Simulation summary

Calculations on an O atom (bonded to 1 In and 2 Ga; 2.73 Å from the defect) at an O vacancy (charge +2; the missing O was bonded to 2 In, 1 Ga and 1 Zn; nearest metals In at 2.5 Å, Zn at 2.5 Å, In at 2.6 Å, Ga at 3.1 Å and Ga at 3.1 Å) in amorphous phase of In-Ga-Zn-O with 3:2:1 cation stoichiometry with LAK on r²SCAN geometries (remark: such values missed their lab check; a learned potential made the glass) yield a ¹⁷O QCC (C_Q) of 3.79 MHz.
With DFT (r2SCAN), we obtain for an O atom (bonded to 4 Zn; 3.36 Å from the defect) at an O vacancy with one H 4.0 Å away (charge -1; as H on metal; the missing O was bonded to 4 Zn; the metals nearest to the vacant site are In at 1.9 Å, Zn at 2.0 Å, Zn at 2.0 Å, Zn at 2.0 Å and In at 3.2 Å) in amorphous In-Zn oxide (In:Zn = 1:5) (remark: such values missed their lab check; a learned potential made the glass; it may ionize in a larger cell; metals trap two of the electrons, and in HSE06 such forms are almost never as stable as charge +1) a ¹⁷O QCC (C_Q) of -2.07 MHz and a quadrupolar asymmetry of 0.69.
With LAK on r²SCAN geometries, we obtain for an O atom (bonded to 2 In and 2 Zn; to 3 In and 1 Zn without the defect; 2.76 Å from the defect) at an O vacancy holding two H (charge 0; as two H on metals; the missing O was bonded to 3 In; nearest metals In at 1.8 Å, In at 2.2 Å, In at 2.3 Å, In at 3.1 Å and In at 3.3 Å) in amorphous In-Zn mixed oxide with a molar In-to-Zn ratio of 5:1 (remark: such values missed their lab check; a learned potential made the glass; includes a lasting rearrangement of the glass) a ¹⁷O QCC (C_Q) of 2.89 MHz.
Calculations on an O atom (bonded to 2 In and 2 Ga; 3.18 Å from the defect) at interstitial H (charge -1; as a hydroxyl; nearest metals Ga at 2.4 Å, In at 2.4 Å, In at 2.5 Å, In at 2.7 Å and In at 3.5 Å) in amorphous In-Ga mixed oxide with a molar In-to-Ga ratio of 3:1 with HSE06 on r²SCAN geometries (remark: such values missed their lab check; a learned potential made the glass; metals trap two of the electrons, and in HSE06 such forms are almost never as stable as charge +1; includes a lasting rearrangement of the glass) yield a ¹⁷O QCC (C_Q) of 2.74 MHz.
With LAK on r²SCAN geometries, we obtain for an O atom (bonded to 1 In and 2 Ga; 3.70 Å from the defect) at an O vacancy holding two H (charge +2; as one H on metal and a hydroxyl; the missing O was bonded to 3 In and 1 Ga; nearest metals In at 2.0 Å, In at 2.2 Å, Ga at 2.4 Å, In at 2.8 Å and In at 3.8 Å) in amorphous In-Ga mixed oxide with a molar In-to-Ga ratio of 1:1 (remark: such values missed their lab check; a learned potential made the glass) a ¹⁷O QCC (C_Q) of 3.76 MHz.
Calculations on an O atom (bonded to 1 In and 2 Ga; 3.84 Å from the defect) at interstitial H (charge -1; as H on metal; nearest metals Ga at 1.6 Å, Ga at 2.9 Å, In at 3.4 Å, In at 3.4 Å and Ga at 3.5 Å) in amorphous In-Ga mixed oxide with a molar In-to-Ga ratio of 1:5 with DFT (r2SCAN) (remark: such values missed their lab check; a learned potential made the glass; usually not the lowest form at this charge) yield a ¹⁷O QCC (C_Q) of 6.05 MHz and a quadrupolar asymmetry of 0.48.
Calculations on an O atom (bonded to 3 Ga at 1.84 to 1.98 Å) in amorphous In-Ga-Zn oxide (In:Ga:Zn = 1:2:1) (defect-free, quenched sample 5) with HSE06 on r²SCAN geometries (remark: such values missed their lab check; a learned potential made the glass) yield a ¹⁷O QCC (C_Q) of 5.88 MHz.
Calculations on an O atom (bonded to 1 Ga and 2 Zn; 2.47 Å from the defect) at interstitial H (charge -1; as H on metal; nearest metals Zn at 1.6 Å, Zn at 1.7 Å, Zn at 2.0 Å, Zn at 2.7 Å and Zn at 3.4 Å) in amorphous Ga-Zn mixed oxide with a molar Ga-to-Zn ratio of 1:2 with HSE06 on r²SCAN geometries (remark: such values missed their lab check; a learned potential made the glass; usually not the lowest form at this charge) yield a ¹⁷O QCC (C_Q) of 5.00 MHz.
With DFT (r2SCAN), we obtain for an O atom (bonded to 2 Ga and 1 Zn; 2.90 Å from the defect) at an O vacancy holding one H (charge +1; as H on metal; the missing O was bonded to 2 Ga and 1 Zn; nearest metals Zn at 1.9 Å, Ga at 2.0 Å, Ga at 3.1 Å, Zn at 3.3 Å and Zn at 3.5 Å) in amorphous Ga-Zn mixed oxide with a molar Ga-to-Zn ratio of 1:1 (remark: such values missed their lab check; a learned potential made the glass) a ¹⁷O QCC (C_Q) of 5.32 MHz and a quadrupolar asymmetry of 0.37.
Calculations on an O atom (bonded to 2 Ga and 2 Zn; 3.95 Å from the defect) at an O vacancy with one H 2.9 Å away (charge -1; as H on metal; the missing O was bonded to 3 Ga; the metals nearest to the vacant site are Ga at 1.5 Å, Ga at 1.6 Å, Ga at 2.1 Å, Ga at 3.1 Å and Ga at 3.5 Å) in amorphous Ga-Zn oxide (Ga:Zn = 5:1) with DFT (r2SCAN) (remark: such values missed their lab check; a learned potential made the glass; metals trap two of the electrons) yield a ¹⁷O QCC (C_Q) of -3.48 MHz and a quadrupolar asymmetry of 0.87.
Calculations on an O atom (bonded to 4 Zn; 3.96 Å from the defect) at an O vacancy (charge 0; the missing O was bonded to 2 In and 2 Zn; nearest metals Zn at 1.6 Å, In at 1.9 Å, In at 2.4 Å, Zn at 2.6 Å and Ga at 3.3 Å) in amorphous phase of In-Ga-Zn-O with 1:1:2 cation stoichiometry with HSE06 on r²SCAN geometries (remark: such values missed their lab check; a learned potential made the glass) yield a ¹⁷O QCC (C_Q) of -1.74 MHz.
With HSE06 on r²SCAN geometries, we obtain for an O atom (bonded to 4 Zn; 3.49 Å from the defect) at an O vacancy (charge 0; the missing O was bonded to 1 In and 3 Zn; nearest metals Zn at 1.7 Å, In at 2.4 Å, Zn at 2.4 Å, Zn at 2.7 Å and Zn at 3.0 Å) in amorphous In-Zn mixed oxide with a molar In-to-Zn ratio of 1:2 (remark: such values missed their lab check; a learned potential made the glass) a ¹⁷O QCC (C_Q) of -3.02 MHz.
With LAK on r²SCAN geometries, we obtain for an O atom (bonded to 2 In and 2 Ga; 2.88 Å from the defect) at interstitial H (charge -1; as a hydroxyl; nearest metals Ga at 2.5 Å, In at 2.7 Å, In at 2.8 Å, In at 3.0 Å and In at 3.1 Å) in amorphous In-Ga mixed oxide with a molar In-to-Ga ratio of 2:1 (remark: such values missed their lab check; a learned potential made the glass; it may ionize in a larger cell; metals trap two of the electrons, and in HSE06 such forms are almost never as stable as charge +1; includes a lasting rearrangement of the glass) a ¹⁷O QCC (C_Q) of 1.89 MHz.
With DFT (r2SCAN), we obtain for an O atom (bonded to 1 Ga and 2 Zn; 3.95 Å from the defect) at an O vacancy (charge +2; the missing O was bonded to 1 Ga and 3 Zn; nearest metals Zn at 2.2 Å, Ga at 2.3 Å, Zn at 2.5 Å, Zn at 2.6 Å and Ga at 3.1 Å) in amorphous phase of In-Ga-Zn-O with 1:3:6 cation stoichiometry (remark: such values missed their lab check; a learned potential made the glass; includes a lasting rearrangement of the glass) a ¹⁷O QCC (C_Q) of 5.16 MHz and a quadrupolar asymmetry of 0.54.
Calculations on an O atom (bonded to 3 In; 3.35 Å from the defect) at an O vacancy holding two H (charge +2; as one H on metal and a hydroxyl; the missing O was bonded to 3 In and 1 Zn; nearest metals In at 2.1 Å, In at 2.2 Å, Zn at 2.7 Å, In at 2.7 Å and Zn at 2.9 Å) in amorphous phase of In-Ga-Zn-O with 3:1:1 cation stoichiometry with LAK on r²SCAN geometries (remark: such values missed their lab check; a learned potential made the glass) yield a ¹⁷O QCC (C_Q) of 4.64 MHz.
Calculations on an O atom (bonded to 3 In and 1 Zn at 2.11 to 2.26 Å) in amorphous In-Zn mixed oxide with a molar In-to-Zn ratio of 2:1 (quenched, defect-free, sample ID 7) with DFT (r2SCAN) (remark: such values missed their lab check; a learned potential made the glass) yield a ¹⁷O QCC (C_Q) of 2.63 MHz and a quadrupolar asymmetry of 0.48.